Computed values

Compound, Case, Theory, Remark, Reaction energy at infinite separation of the adsorbed species [eV]
Ru(10-11) surface step *Ru(acac)2 + *H → *Ru(acac) + *Hacac, "Hacac: acetylacetone (enol), acac: acetylacetonate", rev-vdW-DF2, "this method puts whole depositions too far uphill; close to its periodic image, so may depend on the cell's size", 0.21